Within r2SCAN, wolframite-type MgWO4 (P2/c) (on the r2SCAN+D4 structure) is found to have an electronic dielectric constant of 4.11.